compound; symmetry; system; functional; remark; result
Bi4 Ga1 Y1 Zn3; P-3, No. 147; -; r²SCAN+rVV10; -; calculated band-gap energy 0.00 eV
O1 Ta3; R-3c, No. 167; -; DFT (r2SCAN); -; "density 15.76 g/cm^3; decomposition energy ΔE_d (compound minus competing phases) 210 meV atom⁻¹; cohesive energy E_c 7.57 eV per atom; density of states at the Fermi energy 0.63 per eV per atom"
Cd2 I2 Se1; P-3m1, No. 164; -; QSGW; -; lowest direct quasiparticle bandgap at the QSGW level 2.77 eV
Zn3MnVN4; P-4; -; DFT (r2SCAN); -; calculated band-gap energy 0.00 eV
CsRbO; R-3m; -; DFT (r2SCAN); -; formation enthalpy -1.07 eV per atom
F4 Li1 Mn1; I41md, No. 109; -; r²SCAN+U; -; formation enthalpy -2.94 eV per atom
Ba2MoSnAs4; P21/c; -; DFT (r2SCAN); -; volume per atom 29.6 Å³ per atom
Ba1 O3 Re1(11-22); P63/mmc, No. 194; -; DFT (r2SCAN); -; IP 3.59 eV
YScHfSe5; Fddd; -; r²SCAN+rVV10; -; total magnetic moment per atom 0.00 Bohr magnetons per atom
Li4InO2; R-3m; -; r²SCAN+rVV10; -; formation enthalpy -1.58 eV per atom
N4 Y5; C2/c, No. 15; -; DFT (r2SCAN); -; volume per atom 16.6 Å³ per atom
B1 C2 Ti3(111); Cmcm, No. 63; -; DFT (r2SCAN); -; vacuum work function 4.22 eV
Mo1 N4 Yb2; Pnma, No. 62; -; DFT (r2SCAN); -; calculated band-gap energy 0.18 eV
Al1 Fe1 Ge2; R-3m, No. 166; -; DFT (r2SCAN); the magnetic order is undecided; total magnetic moment per atom 0.59 Bohr magnetons per atom
SrFe8Sc4V2O24; P-3m1; -; r²SCAN+U; -; "highest magnetic moment on any atom 3.85 μB; volume magnetization μ_0M 0.00 T; E(lowest non-FM order) − E(FM) -196 meV per magnetic atom"
CsFeO2; P21; -; r²SCAN+U; -; bulk modulus B_0 38 GPa
Ca1 Se3 Zr1; P2/m, No. 10; -; DFT (r2SCAN); -; "density 4.32 g/cm^3; decomposition energy ΔE_d (compound minus competing phases) 26 meV atom⁻¹; cohesive energy E_c 4.92 eV per atom"
Bi2Te; P-3m1; -; r²SCAN+rVV10; -; "rigidity modulus 20 GPa; Young's modulus (Y) 50 GPa"
C1 N4 Zr2; P-3m1, No. 164; -; the RPA on formation and cohesion (on r²SCAN's orbitals); -; RPA atomization energy per atom 6.54 eV per atom
B6 Bi2 O9; P321, No. 150; -; r²SCAN+rVV10; -; total magnetic moment per atom 0.00 Bohr magnetons per atom
Os1 Rh1 S5 Y1; C2/m, No. 12; -; r²SCAN+rVV10; -; calculated band-gap energy 0.00 eV
Fe1 La1 Mo1 O6 Sr1; P21/m, No. 11; transition: Néel; r²SCAN+U fit to orders; -; "Néel temperature in the mean-field approximation from a fit to the energies of magnetic configurations 510 K; Weiss constant from a fit to ordered spin states -469 K; magnon bandwidth from energy mapping 139 meV; magnon velocity from energy mapping 27.5 km s⁻¹"
Fe3 Ta1; P4/mmm, No. 123; -; DFT (r2SCAN); -; volume per atom 12.8 Å³ per atom
Be2 H6 Mg1; P21, No. 4; -; r²SCANh; -; volume per atom 8.5 Å³ per atom